Simulation summary

- Hf(H2PO4)(PO4)·2H2O [P21]: r2SCAN and r2SCAN+rVV10 (remark: signs depend on the cell's orientation) electro-optic tensor element r63 0.21 pm/V, electro-optic tensor element r41 0.00 pm/V
- molybdenum(VI) oxide [Pc]: r2SCAN and r2SCAN+rVV10 (remark: signs depend on the cell's orientation) electro-optic tensor element r31 -8.96 pm/V, electro-optic tensor element r21 -7.16 pm/V, electro-optic tensor element r11 -6.49 pm/V, electro-optic tensor element r51 5.36 pm/V
- La4Zr3O12 [P1]: DFT-r2SCAN (remark: signs depend on the cell's orientation) electro-optic tensor element r11 5.18 pm/V, electro-optic tensor element r13 -3.86 pm/V, electro-optic tensor element r23 -3.13 pm/V, electro-optic tensor element r21 2.30 pm/V, electro-optic tensor element r12 2.09 pm/V, electro-optic tensor element r31 1.93 pm/V
- Al2SiS [I-42d]: DFT-r2SCAN (remark: signs depend on the cell's orientation) electro-optic tensor element r63 1.79 pm/V, electro-optic tensor element r41 1.39 pm/V